Simulation summary

Q: What does rVV10 give for AgCu2BiSe4 in Fmm2?
A: The volume per atom is 26.0 A^3/atom.

Task: estimate the EAM (force field) result for monoclinic Ni2PtCo3 in C2/m, No. 12.
Answer: volume per atom 11.5 A^3/atom

Task: estimate the r2SCAN+D3(BJ) result for rhombohedral InSbO3 in R-3, No. 148.
Answer: volume per atom 16.6 A^3/atom

Task: estimate the revTPSS result for W2HfTiSi2Ge6 in C2.
Answer: volume per atom 15.1 A^3/atom